Compound & Symmetry & Case & Method & Remark & N↑ − N↓ in the atom's Voronoi cell [electrons] \\
\hline
monoclinic hafnium oxide & - & interstitial Ag, charge +2, spin 1/2, about Ci symmetry, nucleus: Hf with 7 O at 2.02 to 2.31 Å, 3.31 Å from the atom with the most spin, mean of 2 alike & DD-PBE0 on HSE06 geometries & - & -0.001 \\
4H-silicon carbide & P6_3mc & substitutional Sc impurity at the Si site complexed with a C vacancy defect, 4H polytype, charge 0, spin 1/2, on the hexagonal site of C and the quasi-cubic site of Si, about Cs symmetry, nucleus: Si with 4 C at 1.88 to 1.89 Å, 6.28 Å from the atom with the most spin, mean of 2 alike & r2SCAN on HSE06 geometries & - & 0.010 \\
silicon & - & substitutional Au dopant complexed with interstitial Fe, charge +1, spin 1, about Cs symmetry, nucleus: Fe with 9 Si at 2.42 to 2.86 Å and 1 Au at 2.59 Å, part of the defect and with the most spin & DD-PBE0 on HSE06 geometries & may be spin-contaminated & 2.444 \\
hafnium silicate & I4_1/amd & substitutional Sc impurity at the Hf site, charge +1, spin 1, about C1 symmetry, nucleus: Si with 4 O at 1.60 to 1.71 Å, 1.71 Å from the atom with the most spin & DD-PBE0 on HSE06 geometries & a lower, rearranged state exists & -0.012 \\